First-principles data

Na₂BeCl₄ [No. 62] was studied in r2SCAN, where its electron effective mass along b equals 0.44 m_0, its electron effective mass along the c axis equals 0.46 m_0 and its m_e*[100] equals 0.47 m_0.
Within r2SCAN+rVV10, SrLaAgTe₃ [No. 62] is found to have an electron effective mass along b of 0.42 m_0, a m_e*[100] of 1.2 m_0 and an electron effective mass along the c axis of 1.2 m_0.
Sr₆AsP₂Cl₃ [No. 12] was studied in r2SCAN+rVV10, where its m_e* (7° from c*) equals 0.45 m_0 and its conduction-band effective mass normal to that direction equals 0.47 m_0.
Within r2SCAN+U, clinopyroxene CaFeGe₂O₆ is found to have an electron effective mass at 7° from the c axis of 0.38 m_0, an electron eff. mass (7° off the (100) normal) of 0.42 m_0 and an electron effective mass along b of 0.44 m_0.
Within r2SCAN+rVV10, Na3BaAs2 [Immm] is found to have an electron effective mass along the c axis of 0.34 m_0, an electron effective mass along b of 0.74 m_0 and a m_e*[100] of 1.3 m_0.
Within r2SCAN, delafossite CuTaN₂ [No. 166] is found to have an electron effective mass in the ab plane of 0.39 m_0 and an electron effective mass along the c axis of 0.49 m_0.
Within r2SCAN, PbTa₂V₂O₁₁ [No. 166] is found to have an electron effective mass in the ab plane of 1.1 m_0 and an electron effective mass along the c axis of 3.4 m_0.
AcI₃ [No. 176] was studied in r2SCAN+rVV10, where its electron effective mass in the ab plane equals 0.75 m_0 and its electron effective mass along the c axis equals 0.59 m_0.
Within r2SCAN+rVV10, Ru(NH₃)₄(HSO₃)₂ [No. 14] is found to have an electron effective mass along b of 0.52 m_0, an electron effective mass at 8° from the a axis of 0.61 m_0 and a m_e* (8° from c*) of 0.73 m_0.
Within r2SCAN+U, La₂MgWO₆ [No. 2] is found to have an electron effective mass at 2° from the c axis of 2.2 m_0, an electron eff. mass (15° off the (100) normal) of 8.3 m_0 and an electron mass 19° off the [111̄] direction of 31 m_0.
Cs₂HfF₆ [No. 164] was studied in r2SCAN, where its electron effective mass in the ab plane equals 0.99 m_0 and its electron effective mass along the c axis equals 0.85 m_0.
BaYCuTe₃ [No. 63] was studied in r2SCAN+rVV10, where its m_e*[100] equals 0.29 m_0, its electron effective mass along b equals 0.79 m_0 and its electron effective mass along the c axis equals 0.83 m_0.
Within r2SCAN+rVV10, TlNpCl₆ [No. 163] is found to have an electron effective mass in the ab plane of 6.3 m_0 and an electron effective mass along the c axis of 7.8 m_0.
Within r2SCAN+rVV10, C₄H₁₇B₁₁ [No. 11] is found to have a m_e* (5° from c*) of 1.7 m_0, an electron effective mass at 5° from the a axis of 11 m_0 and an electron effective mass along b of 25 m_0.
Sr₃(BO₃)As [No. 194] was studied in r2SCAN, where its electron effective mass in the ab plane equals 0.26 m_0 and its electron effective mass along the c axis equals 0.38 m_0.
Nb8O3(PO4)(P2O7)7 [P1] was studied in r2SCAN, where its electron effective mass at 3° from the a axis equals 3.1 m_0, its conduction-band effective mass 12° off the ac-plane normal equals 9.4 m_0 and its m_e* (7° from c*) equals 24 m_0.